PbSn$_2$Si in R3m, no. 160, constrained to the Sn$_2$GeSi lattice
functional: DFT (PBEsol)
mean nearest-neighbor separation: 2.558 angstrom
average of the 4 shortest interatomic distances from the Pb site: 2.626 angstrom

V2O5 in C2/c, on the lattice of Nb2O5
functional: DFT (PBE)
mean nearest-neighbor separation: 1.675 angstrom
average of the 6 shortest interatomic distances from the V site: 2.116 angstrom

Ni$_2$PdPt in I4/mmm, no. 139, constrained to the CoPdNi$_2$ lattice
functional: DFT (PBE)
mean nearest-neighbor separation: 2.577 angstrom
average of the 12 shortest interatomic distances from the Pt site: 2.578 angstrom

anatase TiO2 in I41/amd, -2.25% uniaxial strain along [001], other dimensions held
functional: DFT (PBE)
mean nearest-neighbor separation: 1.940 angstrom
d$_{min}$(Ti–first shell): 1.940 angstrom
maximum first-shell bond length around titanium: 1.987 angstrom

Zr$_2$NTe in Pmm2, no. 25, (100)-plane biaxial strain: +3%, cell clamped out of plane
functional: DFT (PBE)
mean nearest-neighbor separation: 2.557 angstrom
d$_{min}$(Zr–first shell): 2.371 angstrom
maximum first-shell bond length around zirconium: 2.522 angstrom

Fe$_3$GaO$_6$ in R3, no. 146, constrained to the InFe$_3$O$_6$ lattice
functional: DFT (PBEsol)
mean nearest-neighbor separation: 1.956 angstrom
average of the 6 shortest interatomic distances from the Ga site: 2.048 angstrom

ReNaO$_4$ in I4$_1$/a, no. 88, (001)-plane biaxial strain: +3.6%, cell clamped out of plane
functional: DFT (PBEsol)
mean nearest-neighbor separation: 1.881 angstrom
d$_{min}$(O–first shell): 1.752 angstrom
maximum first-shell bond length around oxygen: 1.752 angstrom

h-BN in P63/mmc, +1.6% uniaxial strain along [1-100], other dimensions held
functional: rev-vdW-DF2
mean nearest-neighbor separation: 1.457 angstrom
d$_{min}$(N–first shell): 1.457 angstrom
maximum first-shell bond length around nitrogen: 1.468 angstrom